DFT results

Crystal	Space group	System	Theory	Remark	Electron band mass [m0]	observed
low-temperature Li3AsO4	-	+2.4% axial strain along [001] at fixed cross-section	optB88-vdW	-	0.62	-
InGa2AlAs4	Cm	+1.5% uniaxial strain along [001], other dimensions held	DFT (LDA)	-	0.03	-
ScLuO3	P2_1/m	-	DFT-r2SCAN	-	1.23	-
SnGeHf2O6	-	nanosheet, +0.5% equibiaxial in-plane strain	SCAN	-	1.16	-
CsKSnCl6	F-43m	-2.4% axial strain along [001] at fixed cross-section	rev-vdW-DF2	-	0.44	-
MgZn2O3	Cmc21	+4.5% shear strain between [010] and [100]	LDA+U	-	0.27	-
α-SnS	Pnma	+1% [001] uniaxial strain	rev-vdW-DF2	-	0.21	unstrained SnS (Pnma): electron mass 0.45 m_e (density-of-states, approximate)
NaLiNb2O6	R3	+3% uniaxial strain along [0001]	WC	doubtful: the result may have an error that comes from the set-up or the analysis	1.59	-
Bi2S3	-	sheet	DFT-PBE	-	0.15	-
LiLu4ScS8	F-43m	same cell size and shape as LiLu4AlS8	DFT-PBEsol	-	0.48	-
Mg2GeSiN4	Pc	+1.5% [010] uniaxial strain	revPBE+D3	-	0.29	-
NaLaHf2S6	Amm2	-	DFT-PBE	-	0.39	-
WMoSeSTe2	P3m1	-	DFT (LDA)	doubtful	0.54	-
WMoSe4	-	sheet	SCAN	-	0.43	-
Ba3CdP2O	P4/mmm	same cell size and shape as Ba3ZnP2O	PBEsol+U	doubtful	0.51	-
MgZnSiO4	I2_12_12_1	under +3% shear between [010] and [100]	DFT-PBEsol	-	0.37	-